DFT results

crystal; case; functional; remark; result
AlH2(N(CH3)3) adsorbed on Ru(0001); -; RPBE//rev-vdW-DF2; the same calculation in rev-vdW-DF2 missed its lab check; formation energy relative to Al(s), CH₄(g), NH₃(g) and H₂(g) 0.79 eV
adsorbed CH₂C(O)CHC on Mo(110); -; rev-vdW-DF2; this method missed its lab check; formation energy relative to CH₄(g), H₂O(g) and H₂(g) 2.43 eV
interstitial N₂ in a-InGaZnO₄ (cooling rate 3 K/ps); at a site beside a void where it rests at charge 0 as an N2 molecule, with N bonded to no metal, and N bonded to no metal, Fermi level at the conduction band minimum, against N2 gas; HSE06 (relaxed in HSE06); "a learned potential made the glass; not checked against measurements; without dispersion; one site in one model; includes a lasting rearrangement of the glass"; formation energy of the defect in the 0 charge state 1.28 eV